Calculated properties

| Crystal | Symmetry | Case | Functional | Result |
|---|---|---|---|---|
| Mg2Hg4Se5S | Cm | - | HSE06 | Γ-point frequency of the computational cell's topmost phonon branch 333.9 cm^-1; mixing energy relative to MgHg2S3 and MgHg2Se3 in the Cmc21 structure -4.099 meV atom⁻¹ |
| ordered Cd0.5Hg0.5S | P-4m2, tetragonal | - | r2SCAN | Γ-point frequency of the computational cell's topmost phonon branch 284.3 cm^-1; mixing energy relative to CdS and HgS in the F-43m structure 3.189 meV atom⁻¹ |
| SrZn2Si2N | Fmmm, orthorhombic | - | PET-OMat-S (machine-learned potential) | Γ-point frequency of the computational cell's topmost phonon branch 1013 cm^-1 |
| Mg3SSeTe | Cm, monoclinic | - | r2SCAN | Γ-point frequency of the computational cell's topmost phonon branch 328.8 cm^-1 |
| PbHgS2 | P2_1/m, monoclinic | on the lattice of PbSnS2 | rVV10 | Γ-point frequency of the computational cell's topmost phonon branch 220.1 cm^-1 |
| AcCuF6 | C2/m, monoclinic | at 7.5 GPa | PBEsol | Γ-point frequency of the computational cell's topmost phonon branch 597.8 cm^-1; maximum local spin moment 1.104 μB |
| chalcopyrite LiAlTe2 | - | - | r2SCAN | Γ-point frequency of the computational cell's topmost phonon branch 337.9 cm^-1 |
| ZrSeHCl | R3m | - | MACE-MPA-0+D3(BJ) (machine-learned potential) | Γ-point frequency of the computational cell's topmost phonon branch 1129 cm^-1 |
| CsGaSe2 | C2/c | - | PBEsol | Γ-point frequency of the computational cell's topmost phonon branch 283.0 cm^-1 |
| ordered Al0.5In0.5GaNAs | Pm, monoclinic | - | HSE06 | Γ-point frequency of the computational cell's topmost phonon branch 605.6 cm^-1; mixing energy relative to InGaNAs and AlGaNAs in the Pmc21 structure 28.11 meV atom⁻¹ |
| MgHgSe2 | P-4m2 | - | PET-MAD-S 1.6 (machine-learned potential) | Γ-point frequency of the computational cell's topmost phonon branch 280.4 cm^-1 |
| Zr4AuIn | P2/m, monoclinic | - | MACE-MPA-0 (machine-learned potential) | Γ-point frequency of the computational cell's topmost phonon branch 170.7 cm^-1 |
| BaHBrCl | Pm, monoclinic | - | r2SCAN | Γ-point frequency of the computational cell's topmost phonon branch 4384 cm^-1; mixing energy relative to BaHBr2 and BaHCl2 in the P2/m structure 11.70 meV atom⁻¹ |
| zinc-blende HgS | - | - | LDA | Γ-point frequency of the computational cell's topmost phonon branch 280.3 cm^-1 |
| ZnGa2SiP4 | I-42m, tetragonal | - | PBEsol | Γ-point frequency of the computational cell's topmost phonon branch 467.9 cm^-1 |
| Cs4CuBr3 | Cmmm, orthorhombic | - | r2SCAN | Γ-point frequency of the computational cell's topmost phonon branch 79.44 cm^-1 |
| Sn2SeS3 | R-3m | - | rVV10 | Γ-point frequency of the computational cell's topmost phonon branch 301.4 cm^-1; mixing energy relative to SnSe2 and SnS2 in the R-3m structure 4.746 meV atom⁻¹ |
| ordered Hf0.5Ti2.5In | Cmmm, orthorhombic | - | r2SCAN | Γ-point frequency of the computational cell's topmost phonon branch 258.1 cm^-1; mixing energy relative to Ti3In and Hf3In in the I4/mmm structure 26.83 meV atom⁻¹ |
| Li2InAlSe3S | Cm | - | r2SCAN | Γ-point frequency of the computational cell's topmost phonon branch 423.7 cm^-1; mixing energy relative to Li2InAlSe4 and Li2InAlS4 in the I-42m structure 2.627 meV atom⁻¹ |
| ordered FrTlI0.5Br1.5 | Pm, monoclinic | - | r2SCAN | Γ-point frequency of the computational cell's topmost phonon branch 83.77 cm^-1; mixing energy relative to FrTlBr2 and FrTlI2 in the R-3m structure 5.259 meV atom⁻¹ |
| ordered Ba0.5Sr1.5SnS4 | C2, monoclinic | - | HSE06 | Γ-point frequency of the computational cell's topmost phonon branch 365.3 cm^-1; mixing energy relative to Sr2SnS4 and Ba2SnS4 in the Ama2 structure -0.439 meV atom⁻¹ |
| Ga5Al3Sb2As6 | Amm2 | - | HSE06 | Γ-point frequency of the computational cell's topmost phonon branch 371.1 cm^-1; mixing energy relative to Ga5Al3Sb8 and Ga5Al3As8 in the Amm2 structure 17.10 meV atom⁻¹ |
| NaAgFeBr4 | P2/m, monoclinic | - | HSE06 | Γ-point frequency of the computational cell's topmost phonon branch 193.0 cm^-1; maximum local spin moment 3.709 μB; mixing energy relative to Ag2FeBr4 and Na2FeBr4 in the Cmmm structure 3.028 meV atom⁻¹ |
| AcLaTl2Se2S2 | P2/m, monoclinic | - | SG4 | Γ-point frequency of the computational cell's topmost phonon branch 222.2 cm^-1; mixing energy relative to AcLaTl2Se4 and AcLaTl2S4 in the P2/m structure 3.821 meV atom⁻¹ |
| Ta2O5 | Pmmn, orthorhombic | +1% uniaxial strain along [001] | r2SCAN | Γ-point frequency of the computational cell's topmost phonon branch 1003 cm^-1; E(ε) − E(0) 1.331 meV atom⁻¹; uniaxial stress σ (positive in tension) 2.948 GPa |
| ordered InSe2.5S0.5 | P1, triclinic | - | r2SCAN+D3(BJ) | Γ-point frequency of the computational cell's topmost phonon branch 298.2 cm^-1; mixing energy relative to InSe3 and InS3 in the P1 structure -4.842 meV atom⁻¹ |
| AlPt | Pmma, orthorhombic | on the lattice of CoPt | EAM (force field) | Γ-point frequency of the computational cell's topmost phonon branch 380.9 cm^-1 |
| Nb2CrCN2 | Pm, monoclinic | - | PET-OMat-S (machine-learned potential) | Γ-point frequency of the computational cell's topmost phonon branch 690.8 cm^-1 |
| InCl2Br | Cm, monoclinic | - | HSE06+D3 | Γ-point frequency of the computational cell's topmost phonon branch 273.8 cm^-1 |
| La6N2O2SeS3 | Cm, monoclinic | - | PBEsol | Γ-point frequency of the computational cell's topmost phonon branch 526.1 cm^-1; mixing energy relative to La3NOS2 and La3NOSe2 in the C2/m structure 9.067 meV atom⁻¹ |
| MgCuP | P4/nmm, tetragonal | - | MACE-MPA-0 (machine-learned potential) | Γ-point frequency of the computational cell's topmost phonon branch 317.3 cm^-1 |
| ScGe2SbS5 | Cm, monoclinic | - | PET-OMat-S (machine-learned potential) | Γ-point frequency of the computational cell's topmost phonon branch 293.4 cm^-1 |